Calculated properties

a substitutional Zn atom in the top layer of Mo(111) was studied in rev-vdW-DF2, where its z(Zn) − z(top atoms of clean surface) equals 0.16 Å, its Zn offset from the lattice site equals 0.16 Å, its distance from the zinc atom to its nearest molybdenum neighbor equals 2.63 Å, its atoms-in-molecules (AIM) charge of zinc equals -0.15 e and its largest host-lattice atomic displacement u_max equals 0.07 Å.
a substitutional Zn atom in the top layer of Al(111) was studied in rev-vdW-DF2, where its z(Zn) − z(top atoms of clean surface) equals 0.03 Å, its Zn offset from the lattice site equals 0.03 Å, its distance from the zinc atom to its nearest aluminum neighbor equals 2.84 Å, its atoms-in-molecules (AIM) charge of zinc equals -0.38 e and its largest host-lattice atomic displacement u_max equals 0.03 Å.
Ir(100) with one Ir atom 3.8 Å below the surface replaced by Zn was studied in rev-vdW-DF2 (remark: the real surface reconstructs, unlike this one), where its z(Zn) − z(top atoms of clean surface) equals -3.78 Å, its Zn offset from the lattice site equals 0.01 Å, its distance from the zinc atom to its nearest iridium neighbor equals 2.73 Å, its atoms-in-molecules (AIM) charge of zinc equals 0.58 e and its largest host-lattice atomic displacement u_max equals 0.02 Å.
Ta(110) with one Ta atom 2.2 Å below the surface replaced by Zn was studied in rev-vdW-DF2, where its z(Zn) − z(top atoms of clean surface) equals -2.36 Å, its Zn offset from the lattice site equals 0.11 Å, its distance from the zinc atom to its nearest tantalum neighbor equals 2.80 Å, its atoms-in-molecules (AIM) charge of zinc equals -0.46 e and its largest host-lattice atomic displacement u_max equals 0.07 Å.
Zn in place of one Al atom 2.8 Å below the Al-terminated RuAl(100) surface was studied in rev-vdW-DF2, where its z(Zn) − z(top atoms of clean surface) equals -2.79 Å, its Zn offset from the lattice site equals 0.02 Å, its distance from the zinc atom to its nearest ruthenium neighbor equals 2.60 Å, its distance from the zinc atom to its nearest aluminum neighbor equals 2.79 Å, its atoms-in-molecules (AIM) charge of zinc equals 0.25 e and its largest host-lattice atomic displacement u_max equals 0.02 Å.
Within rev-vdW-DF2, a single Zn_Al defect 5.3 Å beneath the Al-terminated Al3Ta(110) surface is found to have a z(Zn) − z(top atoms of clean surface) of -5.36 Å, a Zn offset from the lattice site of 0.02 Å, a distance from the zinc atom to its nearest aluminum neighbor of 2.67 Å, a distance from the zinc atom to its nearest tantalum neighbor of 2.88 Å, an atoms-in-molecules (AIM) charge of zinc of -0.63 e and a largest host-lattice atomic displacement u_max of 0.06 Å.
a substitutional Zn atom in the top layer of Rh(110) was studied in rev-vdW-DF2, where its z(Zn) − z(top atoms of clean surface) equals 0.10 Å, its Zn offset from the lattice site equals 0.10 Å, its distance from the zinc atom to its nearest rhodium neighbor equals 2.66 Å, its atoms-in-molecules (AIM) charge of zinc equals 0.35 e and its largest host-lattice atomic displacement u_max equals 0.02 Å.
Zn in place of one Si atom in the top plane of the Si-terminated Mo3Si(110) surface was studied in rev-vdW-DF2, where its z(Zn) − z(top atoms of clean surface) equals 0.21 Å, its Zn offset from the lattice site equals 0.22 Å, its distance from the zinc atom to its nearest molybdenum neighbor equals 2.67 Å, its atoms-in-molecules (AIM) charge of zinc equals -0.15 e and its largest host-lattice atomic displacement u_max equals 0.09 Å.
Zn substituting for one Mo atom at a depth of 2.4 Å in Si-terminated hexagonal MoSi2(10-11) was studied in rev-vdW-DF2 (remark: metastable, as a structure with a displaced host atom lies lower), where its z(Zn) − z(top atoms of clean surface) equals -2.41 Å, its Zn offset from the lattice site equals 0.18 Å, its distance from the zinc atom to its nearest silicon neighbor equals 2.57 Å, its distance from the zinc atom to its nearest molybdenum neighbor equals 3.00 Å, its atoms-in-molecules (AIM) charge of zinc equals 0.18 e and its largest host-lattice atomic displacement u_max equals 0.39 Å.
Within rev-vdW-DF2, Zn substituting for one Al atom in the outermost atomic layer of Al-terminated Al3Ti(110) is found to have a z(Zn) − z(top atoms of clean surface) of -0.01 Å, a Zn offset from the lattice site of 0.01 Å, a distance from the zinc atom to its nearest aluminum neighbor of 2.63 Å, a distance from the zinc atom to its nearest titanium neighbor of 2.86 Å, an atoms-in-molecules (AIM) charge of zinc of -0.62 e and a largest host-lattice atomic displacement u_max of 0.04 Å.
Pd(111) with one Pd atom 2.3 Å below the surface replaced by Zn was studied in rev-vdW-DF2, where its z(Zn) − z(top atoms of clean surface) equals -2.22 Å, its Zn offset from the lattice site equals 0.04 Å, its distance from the zinc atom to its nearest palladium neighbor equals 2.70 Å, its atoms-in-molecules (AIM) charge of zinc equals 0.57 e and its largest host-lattice atomic displacement u_max equals 0.04 Å.
Within rev-vdW-DF2, a single Zn-for-Ir substitution 0.3 Å under the mixed Al–Ir termination of IrAl(110) is found to have a z(Zn) − z(top atoms of clean surface) of 0.08 Å, a Zn offset from the lattice site of 0.34 Å, a distance from the zinc atom to its nearest aluminum neighbor of 2.77 Å, a distance from the zinc atom to its nearest iridium neighbor of 2.78 Å, an atoms-in-molecules (AIM) charge of zinc of 0.00 e and a largest host-lattice atomic displacement u_max of 0.25 Å.
Within rev-vdW-DF2, substitutional Zn at a lattice site 3.9 Å below the stepped Ru(10-15) surface is found to have a z(Zn) − z(top atoms of clean surface) of -3.86 Å, a Zn offset from the lattice site of 0.02 Å, a distance from the zinc atom to its nearest ruthenium neighbor of 2.66 Å, an atoms-in-molecules (AIM) charge of zinc of 0.29 e and a largest host-lattice atomic displacement u_max of 0.06 Å.
W(100) with one W atom 3.1 Å below the surface replaced by Zn was studied in rev-vdW-DF2, where its z(Zn) − z(top atoms of clean surface) equals -3.11 Å, its Zn offset from the lattice site equals 0.04 Å, its distance from the zinc atom to its nearest tungsten neighbor equals 2.71 Å, its atoms-in-molecules (AIM) charge of zinc equals 0.02 e and its largest host-lattice atomic displacement u_max equals 0.08 Å.